Simulation summary

Formula & Space group & System & Theory & Energy of substitution [eV] \\
\hline
Sc3MnS6 & R3, No. 146 & La(Sc) defect (site 1 of 3), substituted fraction x = 1/9 & DFT-r2SCAN & -0.3 \\